First-principles data

Q: What does r2SCAN+rVV10 give for S-covered RuAl(110) at a coverage of 1.0 S atoms/nm², starting from the clean surface (in-plane supercell area: 1.00 nm2) (remark: from a provisional projection; r2SCAN+rVV10's magnetism here may be an artefact)?
A: The initial mean ICOHP of intact Ru–Al backbonds, surface Ru later bonded to 1 added S is -1.94 eV and the mean ICOHP per intact Ru–Al back bond in the modified surface, surface Ru carrying 1 added S is -1.72 eV.

Task: estimate the r2SCAN+rVV10 result for the Al(110) surface carrying 4.4 adsorbed fluorine atoms per nm², with no termination before adsorption (in-plane supercell area: 0.90 nm2) (remark: a rebuilt layer, which a real surface needn't reach; from a provisional projection).
Answer: mean ICOHP of the intact Al–Al back bonds before modification, for surface Al bonded to 1 F of the added atoms -2.21 eV and mean ICOHP of the intact Al–Al back bonds after modification, for surface Al bonded to 1 added F -2.16 eV

Task: estimate the r2SCAN+rVV10 result for Al2O3 (amorphous, initially bare) after HCl adsorption to a surface coverage of 9.9 per square nanometer (in-plane supercell area: 1.11 nm2) (remark: a rebuilt layer, which a real surface needn't reach; from a provisional projection; one patch of a glass that a learned potential made).
Answer: initial mean ICOHP of intact O–Al backbonds, surface O later bonded to 1 added H -6.03 eV and mean ICOHP per intact O–Al back bond in the modified surface, surface O carrying 1 added H -5.66 eV

Task: estimate the r2SCAN+rVV10 result for Br-covered NiAl(110) at a coverage of 1.1 Br atoms/nm², starting from the clean surface (in-plane supercell area: 0.92 nm2) (remark: from a provisional projection).
Answer: initial mean ICOHP of intact Ni–Al backbonds, surface Ni later bonded to 1 added Br -1.56 eV and mean ICOHP per intact Ni–Al back bond in the modified surface, surface Ni carrying 1 added Br -1.42 eV

Task: estimate the r2SCAN+rVV10 result for H-covered AlN(10-10) at a coverage of 2.2 H atoms/nm², starting from the clean surface (in-plane supercell area: 0.93 nm2) (remark: from a provisional projection).
Answer: initial mean ICOHP of intact N–Al backbonds, surface N later bonded to 1 added H -6.81 eV and mean ICOHP per intact N–Al back bond in the modified surface, surface N carrying 1 added H -5.39 eV